DFT results

r²SCAN run on SrMgO2 (space group Pnma), at 600 K finished: a-axis lattice thermal conductivity = 3.5 W/m-K, lattice contribution to the b-axis thermal conductivity = 4.8 W/m-K, phonon thermal conductivity parallel to c = 2.6 W/m-K
r²SCAN run on CaP4 (space group P21/c) finished: frequency of the strongest IR mode = 221 cm^-1, integrated intensity of the strongest infrared absorption band = 204 km/mol, total infrared intensity = 968 km/mol, maximum polar LO phonon wavenumber = 463 cm^-1
r²SCAN run on NaHg2O2I (space group P6222) finished: CBM shift per unit temperature at 300 K excluding lattice expansion = -0.39 meV/K, zero-point renormalization of the conduction band minimum at fixed lattice parameters = -82 meV, conduction band edge shift at 300 K (fixed lattice) = -168 meV
r²SCAN+SOC run on α-dimagnesium tricarbide, p-type transport finished: Seebeck coefficient S at T = 600 K and doping concentration 1e+18 cm⁻³ = 700 μV K⁻¹, Seebeck coefficient S at T = 600 K and doping concentration 1e+19 cm⁻³ = 502 μV K⁻¹, Seebeck coefficient S at T = 600 K and doping concentration 1e+20 cm⁻³ = 306 μV K⁻¹, Seebeck coefficient S at T = 600 K and doping concentration 1e+21 cm⁻³ = 132 μV K⁻¹